Formula & System & Theory & Remark & Result \\
\hline
Si(100)-(2×1), with one H on each dimer atom & etch step H2O2(g) → H2O (near the surface, with no covalent bond to it) + O (on the site's own Si and its neighbour Si), with the surface's Si-Si parted (the first reaction of H2O2 near the Si-H end group's bond of (*Si)2(*SiH)SiH), 1.18 nm² cell & transition-state theory on ωB97M-V//r²SCAN+rVV10 & r2SCAN+rVV10 missed its lab check on barriers; another bond may react more easily & common logarithm of the reaction frequency per free site in s⁻¹ at 25 °C, gas supplied at 1 Torr -17.6; common logarithm of the reaction frequency per free site in s⁻¹ at 250 °C, gas supplied at 1 Torr -8.9; common logarithm of the reaction frequency per free site in s⁻¹ at 600 °C, gas supplied at 1 Torr -4.1; log10 of the rate constant (s⁻¹) from the adsorbed state at 25 °C -11.8; log10 of the rate constant (s⁻¹) from the adsorbed state at 250 °C -1.4; log10 of the rate constant (s⁻¹) from the adsorbed state at 600 °C 4.1 \\
α-cristobalite SiO₂(101) at a single-silanol coverage of 4.9 groups/nm² & etch step (*O)2ZrF2 + HCl(g) → (*O)ZrClF2···*OH (HCl adding across the Zr-O back bond; once the site has reacted with 1 HF; Zr in place of the reacting Si atom; the site also has a dative bond to *OH), 1.63 nm² surface cell & transition-state theory on r²SCAN+rVV10 & this method missed its lab check on barriers & decadic logarithm of the barrier-crossing frequency per vacant site in s⁻¹ from the gas at 1 Torr and 600 °C 4.3; log10 of the rate constant in s⁻¹ for reaction from the adsorbed state at 25 °C 10.3; log10 of the rate constant in s⁻¹ for reaction from the adsorbed state at 250 °C 11.3; log10 of the rate constant in s⁻¹ for reaction from the adsorbed state at 600 °C 11.8 \\
H-terminated Si₀.₅Ge₀.₅(100)-(2×1) surface with one H per dimer atom & etch step (*Si)2(*SiH)GeF + HF(g) → (*Si)2GeF2 + *SiH2 (HF breaking the Ge-Si dimer bond), one Ge at the site coordinated before the step to F at 1.76 Å and Si at 2.40, 2.41 and 2.45 Å, 1.22 nm² simulation cell & transition-state theory on r²SCAN+rVV10 & this method missed its lab check on barriers; one random arrangement of the alloy & common logarithm of the reaction frequency per free site in s⁻¹ at 25 °C, gas supplied at 1 Torr -14.4; common logarithm of the reaction frequency per free site in s⁻¹ at 250 °C, gas supplied at 1 Torr -6.9; common logarithm of the reaction frequency per free site in s⁻¹ at 600 °C, gas supplied at 1 Torr -2.7; log10 of the rate constant (s⁻¹) from the adsorbed state at 25 °C -12.1; log10 of the rate constant (s⁻¹) from the adsorbed state at 250 °C -1.5; log10 of the rate constant (s⁻¹) from the adsorbed state at 600 °C 4.2 \\
(0001) surface of β-Si₃N₄ covered by 6.0 NH₂ and 6.0 NH per nm² & reaction N-HfCl3* + NH3 → N-HfCl2(NH2)* + HCl (co-reactant's ligand exchange; following N-H* + HfCl4 → N-HfCl3* + HCl; the grafted Hf is bonded to one N and three NH2 of the surface), 1.50 nm² surface cell & transition-state theory on RPBE//r²SCAN+rVV10 & r2SCAN+rVV10 missed its lab check on barriers; the products lie above the transition state & log10 of the number of barrier crossings per second per free site from the gas at 1 Torr, 100 °C -16.6; log10 of the number of barrier crossings per second per free site from the gas at 1 Torr, 200 °C -12.6; log10 of the number of barrier crossings per second per free site from the gas at 1 Torr, 300 °C -10.1; log10 of the number of barrier crossings per second per free site from the gas at 1 Torr, 400 °C -8.2; log10 of the rate constant in s⁻¹ from the adsorbed state at 100 °C -8.8; log10 of the rate constant in s⁻¹ from the adsorbed state at 200 °C -4.5 \\
H/Ge(111) & reaction GeH3(g) + H* → GeH4(g) (abstraction by a radical) at a surface Ge atom, 1.25 nm² surface cell & transition-state theory on HSE06-D3(BJ)//r²SCAN+rVV10 with a CCSD(T) cluster correction & r2SCAN+rVV10 missed its lab check on barriers & log10 of the number of barrier crossings per second per free site from the gas at 1 Torr, 300 °C 3.0; log10 of the number of barrier crossings per second per free site from the gas at 1 Torr, 400 °C 3.2; log10 of the number of barrier crossings per second per free site from the gas at 1 Torr, 500 °C 3.4; log10 of the rate constant in s⁻¹ from the adsorbed state at 300 °C 11.1; log10 of the rate constant in s⁻¹ from the adsorbed state at 400 °C 11.4 \\